Simulation summary

r2SCAN+rVV10 gives a Nb atom (bonded to 5 Cl, and to 3 Ru of the surface) of intact adsorbed NbCl5 on bare Ru(0001) slab (surface concentration Γ = 0.99 nm⁻²) a shortest bond length Nb-Cl of 2.37 Å, a longest bond length Nb-Cl of 2.64 Å, a shortest bond length Nb-Ru (to the surface) of 2.47 Å, a longest bond length Nb-Ru (to the surface) of 2.95 Å and a height above the adsorbate-free surface's top heavy atom of 2.2 Å.
r2SCAN+rVV10 gives a Nb atom (bonded to 5 Cl) of gaseous niobium pentachloride (NbCl5) (isolated molecule) a shortest bond length Nb-Cl of 2.27 Å and a longest bond length Nb-Cl of 2.32 Å.